Computed values

Calculations on Li8Be4Sn3Ge (lithium beryllium tin germanide) (P-43m) with DFT-PBEsol yield a mixing energy relative to Li2BeSn and Li2BeGe in the F-43m structure of 7.366 meV/atom.